DFT results

According to DFT-r2SCAN, Tb2Ta2C3 (C2/m, no. 12) has a density of 10.84 g/cm³, an energy above competing phases of -12 meV/atom and a states at Fermi level of 0.45 per eV per atom.